{"compound": "Mo(C6H6)(CO)3* dissociation into Mo(C6H6)(CO)2* and CO* on O-precovered Mo(110) (11.4 O/nm²)", "system": "lateral cell area: 1.75 nm²", "method": "rev-vdW-DF2", "remark": "this method puts whole depositions too far uphill; the layer rearranges into a higher form than its reference, and a lower one may exist; the layer has a lower arrangement that the search missed", "reaction energy (each species adsorbed separately) [eV]": -1.08}
{"compound": "slab of Si(111) in which every first-layer atom is bonded to one CH3", "system": "etch step (*Si)3Si(CH3) + HF(g) + HF(g) → (*Si)2SiF(CH3) + *SiH + HF(g) (HF breaking the Si-Si back bond, with a second HF as the proton's relay), 1.15 nm² slab model", "method": "HSE06-D3(BJ)//r2SCAN+rVV10", "remark": "not checked against measurements", "co-adsorption energy of both molecules before reaction (negative if bound) [eV]": -0.45, "reaction energy (from the separated reactants to the separated products) [eV]": 0.32, "reaction energy (from the separated reactants to the separated products, at the best site found) [eV]": 0.17, "reaction energy (from the separated reactants to the adsorbed products, before desorption) [eV]": 0.05}
{"compound": "beta-Si3N4", "system": "Pt interstitial, total magnetic moment 0 μB for q = 0 and 1 μB for q = -1", "method": "DD-r2SCAN", "remark": "one charge is never the lowest (negative U); such values missed their lab check", "emission width at 0 K (electron capture at charge 0) [eV]": 0.63, "emission width at 0 K (hole capture at charge -1) [eV]": 0.61}
{"compound": "gaseous Hf(OiPr)3", "system": "name: triisopropoxohafnium", "method": "binary-encounter-Bethe (BEB) theory on Hartree-Fock orbitals with an ωB97M-V threshold", "remark": "not checked against measurements; Hartree-Fock's electronic state may differ from DFT's", "peak total electron-impact ionization cross section [Å²]": 32.2, "electron energy at the peak of the ionization cross section [eV]": 79}
{"compound": "amorphous InGaZnO4 (cooled at 3 K/ps)", "system": "Ga atom (neighbours O at 1.79, 1.84, 1.87 and 1.89 Å; nearest metal Zn at 2.90 Å; 4.47 Å from the defect) at an O vacancy (charge +1; the missing O was bonded to 1 Ga and 2 Zn; nearest metals Ga at 1.8 Å, Zn at 2.1 Å, Zn at 2.1 Å, Zn at 3.2 Å and Zn at 3.5 Å)", "method": "LAK on r2SCAN geometries", "remark": "not checked against measurements; a learned potential made the glass; the isotropic part lacks core polarization; this form is never the stable one in HSE06", "isotropic ⁶⁹Ga hyperfine coupling [MHz]": 69.2, "principal ⁶⁹Ga hyperfine value (smallest in size) [MHz]": 65.5, "principal ⁶⁹Ga hyperfine value (middle in size) [MHz]": 65.7, "principal ⁶⁹Ga hyperfine value (largest in size) [MHz]": 76.3}
{"compound": "amorphous HfO2 with 6.7 OH per nm²", "system": "reaction O-H* + Si(nPr)(OMe)3 → O-Si(nPr)(OMe)2* + MeOH (Si(nPr)(OMe)3 = trimethoxy(propyl)silane), 1.19 nm² cell, gas at 10 Pa", "method": "transition-state theory on HSE06-D3(BJ)//r2SCAN+rVV10", "remark": "r2SCAN+rVV10 missed its lab check on sticking probabilities; one patch of a glass that a learned potential made; other bonds change too", "log10 of the reverse rate constant in s⁻¹ (250 °C)": 3.1}
{"compound": "polar orthorhombic (Pca21) ZrO2 with Ti on 6.25% of the cation sites", "system": "(111) film at -1% biaxial strain, one quasi-random Zr30Ti2O64 cell", "method": "r2SCAN+rVV10", "mean Born effective charge of Ti [e]": 5.26, "mean Born effective charge of Zr [e]": 5.40, "mean Born effective charge of O [e]": -2.69}
{"compound": "3C-SiC", "system": "Nb substituting for C, q = +3, Nb relaxed off-site to a vacancy–interstitial-like geometry, no electron–phonon scattering, defect density 1e20 cm⁻³", "method": "r2SCAN + T-matrix and Boltzmann transport", "remark": "this method missed its lab check on dopants that give free carriers; the defect's scattering is probably a little low", "mean phonon-defect scattering rate (2 THz) [ns⁻¹]": 1.3, "mean phonon-defect scattering rate (3 THz) [ns⁻¹]": 10, "mean phonon-defect scattering rate (4 THz) [ns⁻¹]": 89, "mean phonon-defect scattering rate (6 THz) [ns⁻¹]": 420, "mean phonon-defect scattering rate (8 THz) [ns⁻¹]": 230, "mean phonon-defect scattering rate (12 THz) [ns⁻¹]": 210}
{"compound": "amorphous SiO2 with 2.1 OSiMe3/nm² and 2.1 OH/nm²", "system": "band of the antisymmetric Si-O stretch of OH bonded to Si (mixed with the motion of the slab's own bonds; one mode per cell), A_cell = 1.5 nm²", "method": "r2SCAN+rVV10", "remark": "one small patch, and a learned potential made the glass", "mean length of the stretching bonds [Å]": 1.601, "Cartesian force constant between the bond's two atoms (along the bond) [eV/Å²]": 30.4, "share of the named motion in the band [%]": 58}
{"compound": "pristine Pt(111)", "system": "one impact of a neutral 6.8 eV Xe atom, θi = 45° from the normal, impact parameters b1 = 1.31 Å and b2 = 1.61 Å (both top-layer Pt), Ts = 0 K, at F_max on the projectile", "method": "r2SCAN+rVV10 on r2SCAN geometries", "remark": "not checked against measurements; one trajectory, not a mean", "potential energy (relative to the slab at rest and the projectile far away) [eV]": 2.28}
{"compound": "SiF3–OSi(OH)2F + H2O (aqueous Si–O cleavage, SiO2 cluster model)", "system": "associative pathway in pure water, 3 extra explicit H2O", "method": "r2SCAN-D4/SMD//B3LYP-D4", "remark": "this method missed its lab check; the change with temperature is unreliable", "log10 of the Eyring rate per bond in s⁻¹ (80 °C, in pure water)": 9.1, "log10 of the Eyring rate per bond in s⁻¹ (160 °C, in pure water)": 8.1}
{"compound": "amorphous In-Ga-Zn oxide (In:Ga:Zn = 1:3:6)", "system": "In atom (bonded to 5 O; 2.73 Å from the defect) at interstitial H (charge -1; as H on metal; nearest metals Zn at 1.7 Å, In at 1.8 Å, In at 2.7 Å, Zn at 3.3 Å and In at 3.4 Å)", "method": "r²SCAN", "remark": "not checked against measurements; a learned potential made the glass; usually not the lowest form at this charge; without the cell's charged background, about 0.2 eV higher per unit of positive charge; with the core hole its sign may differ", "initial-state In 1s binding-energy shift (relative to its element's mean in the defect-free film) [eV]": -0.28, "initial-state In 1s binding-energy shift (relative to the same atom without the defect) [eV]": -0.22}